Compound; Symmetry; System; Method; Remark; Result
OH⁻ formation from B2(OH)4 by gas-phase DEA with loss of neutral HOBB(OH)2; -; parent molecule: tetrahydroxydiboron; PBE0-D3(BJ)//ωB97X-D3(BJ); not checked against measurements; thermochemical threshold energy at 0 K 4.55 eV
amorphous In2O3; -; In atom (bonded to 6 O at 2.10 to 2.32 Å), defect-free, quenched sample 4; r2SCAN meta-GGA; "such values missed their lab check, which had only other elements; a learned potential made the glass"; "quadrupole coupling C_Q of ¹¹⁵In 185 MHz; field-gradient asymmetry η 0.72"
bare Rh(111); -; Br atom (bonded to 3 Rh of the surface) of reacted HBr (split into Br (on Rh) and H (on Rh)), coverage 1.01 per nm²; r2SCAN on r2SCAN+rVV10 geometries; other products may be lower; "Bader charge of Br (ground state) -0.27 e; Bader charge of Br (with the core hole, counting its charge) 0.07 e; adsorbate's gain of Bader electrons with the core hole (which overstates the charge transfer) 0.67"
the gas-phase reaction TiCp(NMe2)3 + H2 → TiH(NMe2)3 + CpH; -; -; ωB97M-V//PBE0-D3(BJ); not checked against measurements; "reaction enthalpy at 298 K 134.9 kJ/mol; Gibbs energy of reaction at 298 K and 1 bar 114 kJ/mol; Gibbs energy of reaction at 500 K and 1 bar 101 kJ/mol; Gibbs energy of reaction at 700 K and 1 bar 88 kJ/mol"
InAs (space group F-43m) doped with Mg to 1.1×10²¹ cm⁻³ (6.25% substitution of In); -; periodic doping, neutral charge state, lattice vectors held at pristine r2SCAN+rVV10 values, SOC off; HSE06 on r2SCAN geometries; not checked against measurements; dopant scattering potential for holes (rms matrix element times cell volume, between states 0.73 Å⁻¹ apart and 0.26 eV from the band edge) 18 eV Å³
reaction MoOCl4(g) + 5/3 Si3H8(g) → MoSi2(s) + 2 SiCl2(g) + SiO(g) + 20/3 H2(g); -; -; ωB97M(2) with measured sublimation enthalpies and rev-vdW-DF2's formation energy of the solid; the same calculation in ωB97M-V missed its lab check; reaction enthalpy at 298 K -1.60 eV
CH3C(CH)CC(CH2)CH3* + O* → CH3C(CH)CC(CH)CH3* + OH* on Ru(10-11); -; -; rev-vdW-DF2; -; "C-H distance in the transition state (breaking bond) 1.56 Å; H-O distance in the transition state (forming bond) 1.29 Å; magnitude of the transition state's imaginary frequency (rigid slab) 1606 cm-1; net Bader charge on the adsorbate in the transition state -1.50 e; zero-point correction to the forward barrier -0.13 eV"
cubic Si; Fd-3m, no. 227; interstitial tungsten atom at a 30° Shockley partial dislocation, Burgers vector 1/6⟨112⟩, line along ⟨110⟩, glide plane (111), core structure: glide set, with its core atoms paired along the line, one defect per 15.4 Å of line; r2SCAN meta-GGA; this method missed its lab check; "binding energy to the dislocation (positive if they attract, Fermi level 0.14 eV above the valence band) 0.16 eV; binding energy to the dislocation (positive if they attract, Fermi level 0.73 eV above the valence band) 0.11 eV"
electron-impact dissociative attachment of CH4 gas forming CH3 and H⁻; -; -; ωB97M-V//ωB97X-D3(BJ); not checked against measurements; thermochemical threshold energy at 0 K 3.69 eV
carbon-doped oxide (SiCOH) with one CH3 per Si (amorphous Si22C22O33H66 model); -; one CO2 molecule, single-cell bottleneck, center-to-nearest-atom distance 0.97 Å in the pristine glass, closest approach 2.51 Å between O and H; rev-vdW-DF2 on r2SCAN+rVV10 geometries; "not checked against measurements; the glass is a bond-switching model; a lower path may be missing"; "barrier to permeation (highest point of the easiest path through the glass, relative to the free gas) 0.14 eV; barrier to diffusion (highest point of the easiest path through the glass, relative to the lowest site) 0.46 eV"
free-standing Hf0.5Zr0.5O2 slab (parent phase: monoclinic P21/c, orientation: (001), cation layers: 2); -; Hf planes alternating with Zr planes, H2O coverage: 2 per 27 Å² cell on each face; r2SCAN+rVV10; "not checked against measurements; sensitive to the arrangement of H"; "mean bond length of OH bound to 2 cations (at the face with the lower vacuum level) 2.22 Å; mean Bader charge of OH bound to 2 cations (at the face with the lower vacuum level) -0.70 e; mean bond length of H2O bound to 1 cation (at the face with the lower vacuum level) 2.33 Å; mean Bader charge of H2O bound to 1 cation (at the face with the lower vacuum level) 0.02 e"
amorphous ternary oxide containing gallium and zinc in a mole ratio of 1 to 2; -; "H atom (neighbours Ga at 1.55 Å (which has 3 O); nearest O at 2.65 and 2.65 Å) at an O vacancy holding one H (charge +1; as H on metal; the missing O was bonded to 2 Ga and 1 Zn; nearest metals Ga at 1.7 Å, Zn at 2.9 Å, Ga at 3.0 Å, Zn at 3.4 Å and Zn at 3.4 Å)"; r2SCAN meta-GGA; "such values missed their lab check, which had only other elements; a learned potential made the glass"; "quadrupole coupling C_Q of ²H 0.076 MHz; field-gradient asymmetry η 0.01"
wurtzite GaN; -; Cl hopping between interstitial positions, path: the lowest for long-range travel within one plane, charge -1; r2SCAN meta-GGA; not checked against measurements; migration barrier 1.27 eV
dicobalt hexacarbonyl tert-butylacetylene adsorbed on bare NiSi(010), in the setting Pnma, whose b is the shortest axis; -; non-dissociative adsorption, θ = 0.44 nm⁻²; r2SCAN+rVV10; "partly dissociated, with a bond stretched by over 18%; the thin slab distorts; the surface is metastable, as it has a lower form; a bond of the surface opens"; "net Bader charge on the adsorbate -2.38 e; work function change on adsorption 0.22 eV"
GaN:La (16.7 cat%), layered hexagonal structure with the layers fixed flat; -; in-plane cell vectors of the wurtzite phase's (0001) plane scaled by +1% biaxial strain, one special quasi-random Ga40La8N48 cell; DFT-LDA; not checked against measurements; "lattice constant a 3.318 Å; lattice constant c 5.251 Å"
otherwise bare AlN(0001) with a 2x2 array of Al adatoms; -; neutral Ga atom on Al's site, in-plane supercell area of 1.00 nm²; HSE06-D3(BJ)//r2SCAN+rVV10; its k-points omit Γ, so the gap may be too wide; "calculated gap of the thin slab with its surface states (with Ga in the fifth atomic layer) 1.87 eV; highest occupied level of the slab (with Ga in the fifth atomic layer, relative to vacuum) -4.66 eV; lowest unoccupied level of the slab (with Ga in the fifth atomic layer, relative to vacuum) -2.79 eV"